* Fe3Pt2Pd, (101) slab, film thickness ca. 10 Å, Miller indices {301} in the underlying tetragonal lattice, Ag substitution at the outermost Pt positions: HSE06 hybrid DFT calculated electronic band gap 0.00 eV